{"compound": "amorphous InGaZnO4 (cooled at 3 K/ps)", "system": "O atom (bonded to 1 In, 1 Ga and 2 Zn at 1.96 to 2.21 Å), defect-free, quenched sample 7", "method": "r2SCAN with semicore states", "remark": "such values missed their lab check; a learned potential made the glass", "C_Q (e²qQ/h) of ¹⁷O [MHz]": -2.28}